First-principles data

As hop across Si-O-Si unit no. 12 (129°), along Si(IV)-O-Si(IV), in SiO<sub>2</sub> glass (model A) / HSE / E<sub>f</sub> (relative to the atom in c-Si): 2.70 eV
Ge jump along Si(0)-Si(II)-O in model D of the Si(110)–SiO<sub>2</sub> interface strained by -0.1% (entry no. 25, Si-Si distance 2.35 Å, Si-O-Si angle 134°) / HSE06 (CP2K, on a learned potential's structure, mesh: 2) / E<sub>f</sub> (relative to the atom in c-Si): 2.26 eV
B diffusion step along O-Si⁴⁺-O in a-SiO<sub>2</sub> (model A, site 1, θ(Si-O-Si) = 119°, 138°) / HSE / E<sub>f</sub> (relative to the atom in c-Si): 2.43 eV
Ar jump along Si(0)–Si(III)–O at the thick SiO<sub>2</sub>/Si(001) interface (structure F, entry 7, with a Si–Si distance of 2.35 Å and a Si–O–Si angle of 131°) / PET-MAD (a learned potential) / E<sub>f</sub> (relative to the atom in c-Si): -6.19 eV
Si diffusion step at the rough interface of SiO<sub>2</sub> on (001)-oriented silicon (O-Si⁴⁺-O route around site 22, Si-O-Si bridges at 145° and 130°) / r²SCAN (VASP, on a learned potential's structure, cutoff ev: 700) / E<sub>f</sub> (relative to the atom in c-Si): 4.75 eV
P migration along Si³⁺–NH–Si³⁺ (NH substituting for O) in model G of the Si(110)/SiO<sub>2</sub> interface (crossing 4, Si–O–Si angle 125°) / HSE / E<sub>f</sub> (relative to the atom in c-Si): 4.37 eV / E<sub>final</sub> − E<sub>initial</sub> for the jump: 0.820 eV / E<sub>m</sub>: 0.82 eV
Na migration along Si²⁺-O-Si⁴⁺ at the Si(001)/SiO<sub>2</sub> interface (model A, across site 15, Si-O-Si angle 142°) / r²SCAN (CP2K, on a learned potential's structure) / E<sub>f</sub> (relative to the atom in c-Si): -3.01 eV
Ca hopping along O-Si⁴⁺-O in amorphous SiO2, model A (around 103: Si-O-Si 146° and 131°) at +2.0% strain / r²SCAN (CP2K, on a learned potential's structure) / E<sub>f</sub> (relative to the atom in c-Si): -1.95 eV
O–Si(IV)–O migration pathway of carbon at the interface between Si(001) and SiO<sub>2</sub> (structure B strained by +4.0%, around site 32, Si–O–Si bridges of 157° and 152°) / r²SCAN (CP2K, relaxed, arrangements: 3) / E<sub>f</sub> (relative to the atom in c-Si): 2.33 eV
Ga hopping along Si³⁺-O-Si⁴⁺ at a Si(001)/SiO2 interface, model B (across 17: Si-O-Si 145°) / HSE06 (CP2K, on relaxed structures, arrangements: 3, spin orbit: False) / E<sub>f</sub> (relative to the atom in c-Si): 2.31 eV
elementary tellurium diffusion step via As–Si⁴⁺–CH<sub>2</sub> around site 31 of the amorphous SiO<sub>2</sub> network (model E, substitutional As and CH<sub>2</sub> at O positions, 120° and 120° Si–O–Si angles) / HSE06 (VASP, on relaxed structures, arrangements: 3) / E<sub>f</sub> (relative to the atom in c-Si): -1.74 eV
interfacial fluorine migration via the Si⁰-Si²⁺-O route in Si(001)/SiO<sub>2</sub> (structural model A, entry 22, d_Si-Si = 2.38 Å, θ_Si-O-Si = 139°) / HSE06 (CP2K, on relaxed structures, arrangements: 3) / E<sub>f</sub> (relative to the atom in c-Si): -1.19 eV
Be hopping along O-Ge(for Si⁴⁺)-O in amorphous SiO2, model E (around 110: Si-O-Si 143° and 160°) at -3.0% strain / HSE / E<sub>f</sub> (relative to the atom in c-Si): -4.73 eV
Si hopping along Si³⁺-Ge(for O)-Si⁴⁺ at a Si(001)/SiO2 interface, model A (across 1: Si-O-Si 118°) / HSE / E<sub>f</sub> (relative to the atom in c-Si): 2.65 eV / E<sub>final</sub> − E<sub>initial</sub> for the jump: -0.540 eV / E<sub>m</sub>: 0.26 eV
He hopping along O-Si⁴⁺-O at a Si(110)/SiO2 interface, model A (around 15: Si-O-Si 134° and 164°) / HSE / E<sub>f</sub> (relative to the atom in c-Si): -1.24 eV
Al atom diffusing along Si(0)–Si(II)–O at the model B (001) Si–SiO<sub>2</sub> interface (entry 34, 2.34 Å Si–Si bond, 145° Si–O–Si angle) / HSE / E<sub>f</sub> (relative to the atom in c-Si): 2.05 eV
Mg hopping along O-Sn(for Si⁴⁺)-O at a Si(110)/SiO2 interface, model A (around 20: Si-O-Si 139° and 135°) / HSE06 (CP2K, on relaxed structures) / E<sub>f</sub> (relative to the atom in c-Si): -6.39 eV
Pt migration along Si²⁺–O–Si⁴⁺ at the Si(110)/SiO<sub>2</sub> interface under +2.0% strain (model D, across 30, ∠Si–O–Si = 163°) / HSE06 (VASP, on a learned potential's structure, mesh: 2) / E<sub>f</sub> (relative to the atom in c-Si): 2.06 eV
I hopping along Si³⁺-Si³⁺-O in amorphous SiO2 with an oxygen vacancy (entry 3: Si-Si 2.32 Å, Si-O-Si 119°) / r²SCAN (VASP, relaxed, arrangements: 3, force limit: 0.015, mesh: 1, spin orbit: False) / E<sub>f</sub> (relative to the atom in c-Si): -1.77 eV
elementary hydrogen diffusion step via P–Si⁴⁺–CH<sub>2</sub> around site 31 of the amorphous SiO<sub>2</sub> network (model E, substitutional P and CH<sub>2</sub> at O positions, 120° and 120° Si–O–Si angles) / HSE06 (VASP, on relaxed structures, arrangements: 3, cutoff ev: 600, fock grid: Normal, force limit: 0.015) / E<sub>f</sub> (relative to the atom in c-Si): -2.91 eV
P hopping along Ge(for Si³⁺)-O-Si³⁺ at a Si(111)/SiO2 interface, model A (across 36: Si-O-Si 152°) / HSE06 (VASP, on a learned potential's structure, mesh: 2) / E<sub>f</sub> (relative to the atom in c-Si): 2.40 eV
Ge hopping along Si⁰-Ge(for Si³⁺)-CH2(for O) at a Si(110)/SiO2 interface, model G (entry 7: Si-Si 2.42 Å, Si-O-Si 128°) at +4.0% strain / HSE / E<sub>f</sub> (relative to the atom in c-Si): 1.91 eV / E<sub>final</sub> − E<sub>initial</sub> for the jump: 0.01 eV
one Pb atom migrating along the O-Ge-O linkage (germanium in place of Si⁴⁺) around site 1 at the interface of SiO<sub>2</sub> with (111)-oriented silicon (model B, Si-O-Si angles 124° and 143°) / HSE06 (VASP, on relaxed structures, arrangements: 3) / E<sub>f</sub> (relative to the atom in c-Si): 1.54 eV
Sb atom diffusing along Si(0)–Si(II)–O at the model B (001) Si–SiO<sub>2</sub> interface (entry 40, 2.33 Å Si–Si bond, 147° Si–O–Si angle) / HSE / E<sub>f</sub> (relative to the atom in c-Si): 4.27 eV